Calculated properties

Ge2InSbSe5 (space group R3m)
functional: rVV10
remark: doubtful: differences from other cells or methods may come from unequal k-meshes, smearings or other settings; without LO-TO splitting
ω_max(Γ): 206 cm⁻¹

Ti2Hf2CN3 (space group Imm2)
functional: DFT-r2SCAN
average volume per atom: 10.8 Å3/atom

YMnRuSi2 (space group I-4m2)
functional: DFT-r2SCAN
calculated band-gap energy: 0.00 eV

TlBiS2 (space group R3m)
functional: DFT-r2SCAN
calculated band-gap energy: 0.94 eV
experiment: TlBiS2 (R-3m): band gap = 0.4 eV

MgIn2GeN4 (space group I-42m), -0.5% biaxial strain in the (100) plane
functional: MS1
average volume per atom: 13.6 Å3/atom

Zr3AuZn2 (space group P4/mmm)
functional: WC
remark: doubtful: it includes the strain energy of another functional's geometry
formation enthalpy: -0.37 eV/atom

B6Ge (space group R-3m)
functional: SCAN+rVV10
average volume per atom: 9.4 Å3/atom

ScHAt2 (space group P63/mmc)
functional: rVV10
K0: 31 GPa